{"compound": "CuS2C2O6F6", "space_group": "P-1", "system": "two-dimensional crystal, thickness 1 layer", "method": "HSE06+D3(BJ)", "ionization energy [eV]": 8.6}
{"compound": "BeLa3CrS7", "space_group": "P6_3", "system": "neutral vacant lanthanum site (Va_La), 24-atom host supercell", "method": "GAM", "remark": "not the ground state", "calculated widest gap near the Fermi level [eV]": 0.803, "calculated gap between filled and empty levels [eV]": 0.000}
{"compound": "In5Sn2Bi4", "space_group": "P2/m", "method": "HSE06", "calculated band gap [eV]": 0.0}
{"compound": "Ba3SrAs", "space_group": "R-3m", "system": "rubidium replacing barium (Rb_Ba), 1 in every 21 substituted", "method": "r2SCAN", "density of states within about 0.4 eV of the Fermi level [states/eV per atom]": 1.006}
{"compound": "Mn4Ir7Ge6", "space_group": "Im-3m", "system": "rhenium replacing manganese (Re_Mn), 1 in every 8 substituted", "method": "r2SCAN", "remark": "not the ground state", "substitution energy [eV]": 2.2}
{"compound": "FeMnCo2Ni8", "space_group": "P-31m", "method": "r2SCAN", "elastic constant C13 [GPa]": 113.8, "elastic constant C33 [GPa]": 385.0, "elastic constant C44 [GPa]": 68.73, "largest spin moment on one atom [μB]": 3.452, "Poisson's ratio (Hill average)": 0.329, "longitudinal speed of sound in a polycrystal [km/s]": 5.864}
{"compound": "K2SrPbGe2O7", "space_group": "P3", "method": "LDA", "remark": "doubtful: the cell and its end members may not have kept one structure", "energy of mixing from K2Pb2Ge2O7 and K2Sr2Ge2O7 in the P-3 structure [meV/atom]": 1.114}
{"compound": "MgZn3Ga2", "space_group": "Immm", "system": "Sn substituting for Mg, 1 in 6", "method": "PET-OMat-S (machine-learned potential)", "substitution energy [eV]": 0.8}
{"compound": "ZrTi2GeO8", "space_group": "Cmm2", "system": "neutral vacant titanium site (Va_Ti) (site 1 of 2), vs. pure elements, 48 atoms/cell", "method": "r2SCAN", "defect formation energy [eV]": 16.0}
{"compound": "Nb2Co2In", "space_group": "P4/mbm", "system": "(101) surface plane, 8.4 Å thick layer", "method": "BLYP", "density of states within about 0.2 eV of the Fermi level [states/eV per atom]": 0.948}
{"compound": "Mg3Cd4ZnO8", "space_group": "Pmm2", "method": "LDA", "remark": "doubtful: it includes the strain energy of another functional's geometry", "energy of formation [eV/atom]": -1.9}
{"compound": "Hf2CuSi4", "space_group": "Cmcm", "system": "(001) surface plane, 5.5 Å thick layer", "method": "HISS", "remark": "doubtful: it includes the strain energy of another functional's geometry", "surface energy [J/m2]": 2.1}